Task: estimate the r2SCAN meta-GGA result for CoNi$_{5}$Pd$_{2}$ (Immm).
Answer: formation energy per atom 0.07 eV/atom

Task: estimate the r2SCAN meta-GGA result for Sc$_{2}$Re$_{3}$Al (P6$_{3}$/mmc).
Answer: formation energy per atom -0.44 eV/atom

Task: estimate the r2SCAN meta-GGA result for La$_{2}$AuGa$_{10}$ (I4/mmm).
Answer: formation energy per atom -0.51 eV/atom

Q: What does r2SCAN meta-GGA give for GaTa2F11 (Ibam)?
A: The formation energy per atom is -3.19 eV/atom.

Task: estimate the r2SCAN meta-GGA result for Ti$_{5}$NbMn$_{4}$ (P4/mmm).
Answer: formation energy per atom -0.08 eV/atom

Q: What does r2SCAN+U+rVV10 give for Br₄FeHg (P4̄2c)?
A: The formation energy per atom is -0.62 eV/atom.

Q: What does r2SCAN meta-GGA give for DyTa$_{7}$O$_{19}$ (P$\bar{6}$c2)?
A: The formation energy per atom is -3.20 eV/atom.

Task: estimate the r2SCAN meta-GGA result for Y$_{3}$NiPt$_{2}$Zn$_{3}$ (P$\bar{6}$2m).
Answer: formation energy per atom -0.84 eV/atom